| formula | space group | system | theory | result |
|---|---|---|---|---|
| MgS5Br4 | P1 | - | r²SCAN+rVV10 | energy of formation -0.46 eV/atom |
| Ac2MgSiN4 | Pnma | - | HSE | theoretical band gap 1.75 eV |
| MgNi2O3 | No. 225 | - | r²SCAN | largest atomic moment 1.59 μB; magnetisation 0.00 T; lead of parallel spins over the best other order -132 meV per magnetic atom |
| YNi3B2 | P6/mmm | (11-22) surface, no spin | r²SCAN | surface energy 1.80 J/m2 |